Calculated properties

r²SCAN predicts that the (100) surface of Ca-Pd-Zn compound Ca3PdZn8 (#12) (8.7 Å thick layer) has an average nearest-neighbor distance of 2.704 Å, a distance between the top and bottom atomic planes of the slab of 7.464 Å and a separation of the closest pair of atoms of 2.476 Å.